DFT results

Formula & Space group & Case & Theory & Remark & Result \\
\hline
tetragonal SrCa$_3$Hg$_2$Sn$_2$ & #115 & neutral strontium on the calcium site (Sr$_\text{Ca}$) (site 2 of 3), 32-atom cell, from the pure elements & PET-OMat-S+D3(BJ) (machine-learned potential) & - & ΔE$_f$ 0.02 eV \\
diamond cubic Si(001) & #227 & 8.2 Å film, hydrogen-capped & r2SCAN & - & ionization potential 5.30 eV \\
tetragonal Rb$_3$KH$_2$F$_2$ & #139 & neutral fluorine vacancy (V$_\text{F}$), 32-atom cell & PBEsol & - & cell spin magnetic moment 1 μ_B; highest spin moment of any atom 0.016 μ_B \\
rhombohedral Al$_2$InGaO$_6$ & #146 & neutral oxygen vacancy (V$_\text{O}$) (3-fold site), 40-atom cell & r2SCAN0 & - & theoretical widest band gap in the vicinity of the Fermi level 4.305 eV; theoretical HOMO-LUMO energy gap ΔE$_{HL}$ 4.305 eV \\
monoclinic InSn(010) & #12 & 8.2 Å film & PBEsol & - & vacuum work function 3.94 eV \\
Nb2S3Te & Pmn21 & sheet, 4 layers & r2SCAN & doubtful & vacuum work function 5.89 eV \\
monoclinic Mg$_3$NiF$_8$ & #10 & oxygen at the fluorine position (O$_\text{F}$) (site 2 of 4), 6.25% O & PBEsol & - & unit cell dimension a 4.630 angstrom; lattice parameter b 3.061 angstrom; c 9.282 angstrom; average of the 3 shortest interatomic distances from the doping site 1.992 angstrom; change in cell volume per atom 0.464 % \\
trigonal AgCuAl$_3$(11$\bar{2}$0) & #156 & 6.4 Å film & PBE & - & average nearest-neighbor distance ⟨d$_{NN}$⟩ 2.561 angstrom; film thickness measured between the outermost atomic centers 4.735 angstrom; minimum distance between any two atoms 2.478 angstrom \\